Compound, Case, Theory, Remark, Maximum displacement d_max of Mg from its ideal site [Å], Maximum displacement d_max of O from its ideal site [Å]
Ba-doped rock-salt MgO (4 Ba replacing Mg in 16 formula units), "SQS, no configurational averaging, zero stress, space group: P1", r²SCAN+rVV10, not checked against measurements; the rock-salt cell is probably only metastable; the rock-salt cell is partly reconstructed, 1.68, 1.38